Calculations on a (110)-oriented surface of AuCuSi (space group F-43m, no. 216) (film thickness 4.0 Å) with hybrid DFT (HSE06) (remark: doubtful: it includes the strain energy of another functional's geometry) yield a surface energy of 0.84 J m-2. Calculations on a (101)-oriented surface of MgMn$_2$Rh$_3$ (space group P4/mmm, no. 123) (film thickness 11.4 Å) with DFT (LDA) (remark: doubtful: it includes the strain energy of another functional's geometry) yield a surface energy of 2.46 J m-2.